Calculated properties

We ran MACE-MPA-0 (machine-learned potential) on tetragonal AuBaGe₃ (space group I4mm) and found that its softest optical mode frequency at q = 0 (negative if unstable) is 68.25 cm-1.